Calculated properties

Within r2SCAN-D4//PBE0-D3(BJ), the gas-phase reaction Si(OMe)3(acac) → Si(OMe)2(acac) + OMe (acac: acetylacetonato) (remark: not checked against measurements) is found to have a bond dissociation enthalpy at 298 K of 270.2 kJ/mol.
Within r2SCAN-D4//PBE0-D3(BJ), the gas-phase reaction Ba(iPr-amd)2 → Ba(iPr-amd) + iPr-amd (iPr-amd: N,N'-diisopropylacetamidinato) (remark: not checked against measurements) is found to have a bond dissociation enthalpy at 298 K of 366.5 kJ/mol.